PBE+D3(BJ) run on ordered Al0.5In0.5BSb2 in P-4m2, SL with (m, n) = (1, 1) finished: Debye temperature derived from elastic moduli = 286.4 K
HSE06@PBE run on InTe, two-dimensional (2D) nanosheet, 2L, θ = 180°, Te atop In finished: electron affinity χ = 3.85 eV
revPBE run on ordered Cd0.25Mg0.25Zn0.5S in P3m1 finished: hole conductivity effective mass (directional harmonic mean) = 0.560 m₀
DFT (LDA) run on FeI2, sheet, two layers, parallel, I over a deeper I finished: net spin moment = 1.33 Bohr magnetons per atom